| Compound | Space group | Functional | Average Co 2p3/2 binding energy (core-hole method) [eV] | Span of 2p3/2 XPS binding energies over all cobalt sites [eV] |
|---|---|---|---|---|
| HoCoSi2 | Cmcm | r2SCAN, with a core hole | 777.98 | 0.00 |